With transition-state theory on r2SCAN+rVV10, we obtain for the reaction C5HF6O2* + H2 → Hhfac + H* at a full inhibitor layer of hexafluoroacetylacetone (enol) (bound by Hhfac → C5HO2F6* + ½ H2; 2.0 per nm²) on bare W(110) (1.48 nm² cell, gas at 10 Pa) (remark: this method missed its lab check on layers' densities and losses; the adsorbed molecule has a nearly broken bond) an Arrhenius activation energy Ea with the adsorbed state as initial state, T = 250 °C of 1.39 eV, a log10 of the pre-exponential factor for the reaction from the adsorbed state in s⁻¹ at 250 °C of 12.7 and a log10 of the forward rate constant from the adsorbed state (s⁻¹) at 250 °C of -0.7. Calculations on the reaction O-H* + MoOCl4 → O-MoOCl3* + HCl on α-cristobalite SiO2(101) with 4.9 Q³ silanols per nm² (10 Pa gas pressure, 1.63 nm² cell) with transition-state theory on rev-vdW-DF2//r2SCAN+rVV10 (remark: this method missed its lab check on sticking probabilities; a lower path may exist) yield an Arrhenius activation energy Ea with the adsorbed state as initial state, T = 250 °C of 0.60 eV, a log10 of the forward rate constant from the adsorbed state (s⁻¹) at 250 °C of 7.1, a log10(k_−1/s⁻¹) for the reverse step at 250 °C of 8.1 and a log10 of the reaction probability at 250 °C of -4.0. With transition-state theory on r2SCAN+rVV10, we obtain for the reaction O-H* + Ru(EtCp)(NC4H4) → O-Ru(EtCp)* + pyrrole (Ru(EtCp)(NC4H4) = (ethylcyclopentadienyl)(pyrrolyl)ruthenium) on beta-Si3N4 (0001) with 6.0 OH and 6.0 NH groups per nm² (10 Pa gas pressure, 1.50 nm² cell) (remark: this method missed its lab check on sticking probabilities; the slab has a lower form) an Arrhenius activation energy Ea with the adsorbed state as initial state, T = 250 °C of 1.20 eV, a log10 of the pre-exponential factor for the reaction from the adsorbed state in s⁻¹ at 250 °C of 13.2, a log10 of the forward rate constant from the adsorbed state (s⁻¹) at 250 °C of 1.6, a log10(k_−1/s⁻¹) for the reverse step at 250 °C of 9.6 and a log10 of the reaction probability at 250 °C of -9.6. Calculations on the reaction Ru(dmpd)2 → C14H21Ru* + H* (by C-H scission; Ru(dmpd)2 = bis(2,4-dimethylpentadienyl)ruthenium) at a full inhibitor layer of acetylacetone (enol) (bound by Hacac → C5H7O2* + ½ H2; 2.5 per nm²), less one molecule per cell, on bare (0001) face of ruthenium (10 Pa gas pressure, 1.57 nm² cell) with transition-state theory on rev-vdW-DF2//r2SCAN+rVV10 (remark: not checked against measurements; with estimated vibrations) yield an Arrhenius activation energy Ea with the adsorbed state as initial state, T = 250 °C of 0.51 eV, a log10 of the forward rate constant from the adsorbed state (s⁻¹) at 250 °C of 7.4, a log10(k_−1/s⁻¹) for the reverse step at 250 °C of 7.1 and a log10 of the reaction probability at 250 °C of -4.0.